Computed values

| Compound | Symmetry | System | Method | Result |
|---|---|---|---|---|
| sodium lanthanum zirconium oxide NaLaZr2O6 | Imm2, orthorhombic | (001)-plane biaxial strain: +1.2% | DFT-PBEsol | energy relative to the unstrained cell 2.938 meV/atom; mean in-plane stress, positive in tension 2.889 GPa |
| gallium aluminum phosphide Ga5AlP6 | Cm, monoclinic | +2.25% shear, axes [001] and [010] | GFN1-xTB (tight binding) | energy relative to the unstrained cell 1.456 meV/atom; shear stress 0.939 GPa |